First-principles data

Compound & Case & Theory & Remark & Intrinsic coercive field from the maximum slope of the switching path, forward [MV/cm] & Intrinsic coercive field from the maximum slope of the switching path, backward [MV/cm] \\
\hline
beryllium-doped ZrO2 in the polar Pca2_1 phase, Be on 3.12% of cation sites with compensating V_O on 1.56% of O sites & uniform cation-plane-crossing switching path through Pbcm (oxygen crosses), (001) film, ε_biax = 0%, one quasirandom Zr31BeO63 cell & DFT-r2SCAN & the same calculation in r2SCAN+rVV10 missed its lab check; real films switch at far lower fields & 22.8 & 14.0 \\
Y-doped ferroelectric HfO2 (Pca21, 12.5% cation substitution, 3.12% of O sites vacant for charge compensation) with dopants filling adjacent (001) cation planes one after another & Hf28Y4O62 simulation cell under stress-free conditions, homogeneous 180° switching with the roles of the ferroelectric and spacer layers reversed & DFT (LDA) & the same calculation in r2SCAN+rVV10 missed its lab check; a more distorted form of the stress-free polar phase is lower; real films switch at far lower fields & 8.8 & 5.3 \\
nitrogen-doped polar orthorhombic HfO2 (space group Pca2_1), N on 3.12% of anion sites, compensating V_O on 1.56% of O sites & (001)-oriented film under -2% in-plane biaxial strain, Hf32O61N2 cell, homogeneous polarization reversal in which the polar layers become spacers and the spacers become polar & r²SCAN+rVV10 & this method missed its lab check; real films switch at far lower fields & 16.9 & 13.0 \\
wurtzite Al0.75Sc0.25N:Hf with 6.25% cation-site substitution and 2.08% of cation sites vacant for charge compensation & (0001) epitaxial film, biaxial strain of -3%, alloy modelled by one Al32Sc12Hf3N48 SQS, spatially uniform P reversal passing through hexagonal BN-like layers & DFT (LDA) & the same calculation in r2SCAN+rVV10 missed its lab check; real films switch at far lower fields & 29.0 & 29.0 \\
calcium-doped HfO2 in the polar Pca2_1 phase, Ca on 6.25% of cation sites with compensating V_O on 3.12% of O sites & ε = -2% (biaxial), (001) film, Hf30Ca2O62 SQS supercell, uniform P reversal along the tetragonal-mediated path & r²SCAN+rVV10 & this method missed its lab check; real films switch at far lower fields & 12.0 & 4.3 \\
magnesium-doped HfO2 in the polar Pca2_1 phase, Mg on 6.25% of cation sites with compensating V_O on 3.12% of O sites & uniform cation-plane-crossing switching path through Pbcm (oxygen crosses), (111) film, ε_biax = -2%, one quasirandom Hf30Mg2O62 cell & r²SCAN+rVV10 & this method missed its lab check; real films switch at far lower fields & 23.4 & 16.8 \\
Y- and V-codoped o-Hf0.5Zr0.5O2 (Pca2₁), Y at 9.38% and V at 9.38% of the cation sublattice & unstressed, one Hf13Zr13Y3V3O64 SQS, uniform polarization inversion, polar → tetragonal → reversed polar & r²SCAN+rVV10 & this method missed its lab check; the polar phase is strongly distorted; real films switch at far lower fields & 17.5 & 11.6 \\
La- and W-codoped o-Hf0.5Zr0.5O2 (Pca2₁), La at 12.5% and W at 6.25% of the cation sublattice & unstressed, one Hf13Zr13La4W2O64 SQS, uniform polarization inversion, polar → tetragonal → reversed polar & DFT (LDA) & the same calculation in r2SCAN+rVV10 missed its lab check; real films switch at far lower fields & 7.1 & 6.1 \\